Simulation summary

We ran ωB97M-V//ωB97X-D3(BJ) on the RuOF3⁻ + F dissociation channel of isolated RuOF4⁻ (remark: not checked against measurements; unsure, as CCSD(T) disagrees; a ground state's spin is unsure) and found that its ΔE of dissociation at 0 K is 3.58 eV.